DFT results

Fe2 Mg1 O6 Ru1 (R3) / r2SCAN / largest atomic moment: 3.77 μB / magnetisation: 0.23 T / lead of parallel spins over the best other order: -159 meV per magnetic atom
YReN3 (Pnma) / r2SCAN / bulk modulus: 273 GPa